Calculated properties

[r2SCAN+rVV10] Tl2CeSnTe4 (space group P2/m, no. 10): electrons per atom (filled shells, Tl 6s) = 1.9, band centre from the Fermi level (filled shells, Tl 6s) = -4.73 eV, electrons per atom (filled shells, Tl 6p) = 1.1, electrons per atom (filled shells, Ce 5d) = 2.0, electrons per atom (filled shells, Ce 4f) = 1.0, band centre from the Fermi level (filled shells, Ce 4f) = -0.32 eV
[r²SCAN] Y2CuGa3 (space group Fmmm, no. 69): electrons per atom (filled shells, Y 4d) = 2.1, band centre from the Fermi level (filled shells, Y 4d) = -2.26 eV, electrons per atom (filled shells, Cu 3d) = 9.7, band centre from the Fermi level (filled shells, Cu 3d) = -3.26 eV, electrons per atom (filled shells, Ga 4s) = 1.1, band centre from the Fermi level (filled shells, Ga 4s) = -6.84 eV